{"compound": "α-quartz germanium dioxide", "system": "O-site S, charge +1, spin 1/2, about C1 symmetry, nucleus: Ge with 3 O at 1.72 Å and 1 S at 2.26 Å, 2.26 Å from the atom with the most spin, mean of 2 alike", "method": "r2SCAN on HSE06 geometries", "remark": "a lower, rearranged state exists", "nuclear quadrupole coupling constant C_Q of ⁷³Ge [MHz]": -44.6, "Voronoi atomic spin population ρ [electrons]": -0.005}